| Formula | Space group | System | Functional | ΔEf [eV] |
|---|---|---|---|---|
| Ga4Zn3Ba | P4/mmm, #123 | neutral vacant Ba site, pure-element reservoirs, 32-atom supercell | DFT (PBEsol) | 3.4 |